PET-OMat-S+D3(BJ) (machine-learned potential) gives Sr2CuPdCl8 in Fmmm (remark: not the ground state) a transverse wave speed c_T in a polycrystalline solid of 1.877 km s⁻¹ and a Debye temperature from elastic constants of 215.5 K.

Experiment gives Li2SiO3 (Cmc21) a formation enthalpy of -381.2 kcal/mol (single crystal, 298 K). DFT (PBEsol) predicts that Li2SiO3 in Cc has a ΔE_f of -2.56 eV atom⁻¹.

DFT (PBEsol) predicts that TiNiGe in P-6m2 (with the lattice vectors of TiIrGe) (remark: doubtful) has a largest local magnetic moment (spin contribution) of 0.000 μB.

evGW@r²SCAN gives GeSiO4 in I41md a computed VBM–CBM gap of 6.71 eV.

MS0 gives Mg3Zn2Se5 in C2/m a hole effective mass (harmonic mean over directions) of 0.419 m_0.

DFT (r2SCAN) gives Mg2TiAl in F222 a near-Fermi-level density of states (DOS, window half-width ≈ 0.4 eV) of 0.750 states/eV per atom, a spin polarization near the Fermi level of 19.84 %, a frequency of the highest optical mode at Γ in the computed cell of 305.1 cm-1 and a formation energy referenced to the I4/mmm phases of Ti3Al and Mg3Al of 113.6 meV atom⁻¹.

DFT (r2SCAN) predicts that Ca5VO6 in C2/m (+2% [010] uniaxial strain, lateral dimensions fixed) (remark: not the ground state) has a lowest q = 0 optical phonon frequency ν_opt (minus sign if imaginary) of 180.5 cm-1.

DFT (r2SCAN) gives ScZnRhO4 in Imma (-0.75% equibiaxial strain in (100)) (remark: without LO-TO splitting) a highest optical phonon frequency at Γ of 653 cm-1.

OFR2 predicts that MgH4O2Cl2 in C2/m has a computed min. direct gap of 5.557 eV.

HSEsol gives CoPt8 in I4/mmm a magnetic moment per atom of 0.53 μ_B/atom.

DFT (r2SCAN) gives BeZnGe2N4 in I-4 (P = 1.5 GPa) a lowest q = 0 optical phonon frequency ν_opt (minus sign if imaginary) of 203.4 cm-1, a ⟨ε_∞⟩ of 5.270, a long-wavelength index of refraction (isotropic average) of 2.296 and a linear birefringence (e-ray index minus o-ray index) of 0.029.

GFN1-xTB (tight binding) gives RePt8 in I4/mmm an atomic volume of 17.3 Å³/atom.

DFT (LDA) gives galena (PbS) in Fm-3m a frequency of the highest optical mode at Γ in the computed cell of 121.7 cm-1.

r²SCAN-L predicts that Sc4InSiC2 in P-6m2 (with the lattice vectors of Sc4InGeC2) has a near-Fermi-level density of states (DOS, window half-width ≈ 0.2 eV) of 0.394 states/eV per atom.

SevenNet-0 (machine-learned potential) predicts that NiGaO3 in P63/mmc ((11-20)-plane biaxial strain: +1%, cell clamped out of plane) has a strain energy per atom of 1.957 meV atom⁻¹ and an average in-plane stress (tensile positive) of 2.951 GPa.

r²SCAN+D3(BJ) predicts that GaAlTe3 in Cmc21 has a volumetric mass density of 5.442 g/cm^3, an average nearest-neighbor distance ⟨d_NN⟩ of 2.631 Å, a cell parameter a of 4.103 Å, a cell length b of 21.21 Å, a unit-cell parameter c of 6.724 Å and a mean bond length at the Te site for 3-fold coordination of 2.722 Å.

sX-LDA gives K2Cd2OSe2 in C2/m an atomic volume of 24.0 Å³/atom.

DFT (r2SCAN) gives Mg2CuInSe4 in I-42m (remark: without LO-TO splitting) a highest optical phonon frequency at Γ of 294 cm-1.

hybrid DFT (HSE06) gives Zn2AlBiO6 in R3 a computed min. direct gap of 2.822 eV and a hole effective mass (harmonic mean over directions) of 1.818 m_0.

DFT (PBEsol) gives CuGeP2 in I-42d (-1% equibiaxial strain in (001)) (remark: without LO-TO splitting) a highest optical phonon frequency at Γ of 360 cm-1.

DFT (PBEsol) predicts that Hf5S in C2/m has a ΔE_f of -0.31 eV atom⁻¹.

DFT (PBEsol) predicts that La3Bi6SbAs2 in C2/m (-1% biaxial strain in the (010) plane) has an atomic volume of 27.5 Å³/atom.

PBEsol+DMFT predicts that CoMn7 in Fm-3m has a computed VBM–CBM gap of 0.00 eV.

DFT (PBEsol) gives LaSbO4 in C2/c a static dielectric constant ε_0 of 15.0.